## α-NaVO3 [C2/c], (110) surface, 13.8 Å film
DFT (PBEsol) results
E$_{surf}$: 0.28 J m-2